DFT results

vanadium antimonate (P1) was studied in r²SCAN+rVV10, where its ΔEf equals -2.1 eV per atom.

Within hybrid DFT (HSE06), Cs₂LiAgH₄ (F4̄3m) is found to have a ΔEf of -0.2 eV per atom.

Within DFT (r2SCAN), Zr₆Ni₇Be₁₆ (Fm3̄m) is found to have a ΔEf of -0.4 eV per atom.

Within DFT (PBE), Rh₂VGe (I4/mmm) is found to have a ΔEf of -0.5 eV per atom.

Hf₃Te₂ (I4/mmm) was studied in r²SCAN+rVV10, where its ΔEf equals -0.7 eV per atom.

Rh2InPb2 (P63/mmc) was studied in DFT (r2SCAN), where its ΔEf equals -0.1 eV per atom.

Within DFT (r2SCAN), GdLuO3 (R3c) is found to have a ΔEf of -3.8 eV per atom.

Within DFT (r2SCAN), LiAc2Si2O7 (P-421m) is found to have a ΔEf of -3.1 eV per atom.

Within r²SCAN0, CaSnF6 (R-3) is found to have a ΔEf of -3.4 eV per atom.

Within DFT (r2SCAN), CuHgMn₂O₆ (C2/m) is found to have a ΔEf of -1.4 eV per atom.

CrTiNb₂O₈ (Imm2) was studied in r²SCAN+rVV10, where its ΔEf equals -2.9 eV per atom.

Within r²SCAN+rVV10, HgZn₂Cl₆ (P1) is found to have a ΔEf of -1.2 eV per atom.

Within DFT (PBE), Cs₂HgCrS₄ (I4̄) is found to have a ΔEf of -0.7 eV per atom.

Within DFT (r2SCAN), AuBe2N (P3m1) is found to have a ΔEf of -0.7 eV per atom.

Rb₃CuZrS₄ (C2) was studied in DFT (r2SCAN), where its ΔEf equals -1.4 eV per atom.

BaCu₄SnSe₄ (Amm2) was studied in hybrid DFT (HSE06), where its ΔEf equals -0.7 eV per atom.

Within DFT (PBE), Li2BeCl4 (I-42m) is found to have a ΔEf of -1.7 eV per atom. In the lab, Li2BeCl4 (phase not stated) shows a formation enthalpy of -1320 kJ/mol (298 K).

Li₂EuSiO₄ (I4̄2m) was studied in r²SCAN+rVV10, where its ΔEf equals -2.9 eV per atom.

Within r²SCAN+U, Cs3Mo2F9 (R3m) is found to have a ΔEf of -2.9 eV per atom.

Hf₁₁Ge₅O₃₂ (P4̄) was studied in hybrid DFT (HSE06), where its ΔEf equals -3.0 eV per atom.

Within DFT (r2SCAN), Ba₆Cr₅SiO₁₆ (R3) is found to have a ΔEf of -2.8 eV per atom.

Within r²SCANh, Ag₂AlTe₂I (I4̄m2) is found to have a ΔEf of -0.4 eV per atom.

baria (P6̄m2) was studied in DFT (r2SCAN), where its ΔEf equals -2.6 eV per atom. When BaO (cubic, Fm-3m) is measured, the formation enthalpy is -548.1 kJ/mol (298 K).

Within DFT (r2SCAN), Ce₄Ni₂C₄N (Pmmm) is found to have a ΔEf of -0.6 eV per atom.

Within DFT (PBE), LuSc₂Ni₄Sb₃ (P3m1) is found to have a ΔEf of -0.7 eV per atom.

Within DFT (PBE), Rb₄Fe₂S₅ (P1̄) is found to have a ΔEf of -0.9 eV per atom.

PaFe₂P₂ (I4/mmm) was studied in DFT (r2SCAN), where its ΔEf equals -0.8 eV per atom.

Within DFT (r2SCAN), SrAuBi (P6₃/mmc) is found to have a ΔEf of -0.8 eV per atom.

Within DFT (r2SCAN), NaEuO₂ (R3̄m) is found to have a ΔEf of -2.6 eV per atom.

Within DFT (PBE), Ta₃Ru₅B₂ (P4/mbm) is found to have a ΔEf of -0.5 eV per atom.

MoRe (Pm-3m) was studied in DFT (PBE), where its ΔEf equals 0.1 eV per atom.

Within DFT (r2SCAN), LaCrOSe₂ (C2/m) is found to have a ΔEf of -2.2 eV per atom.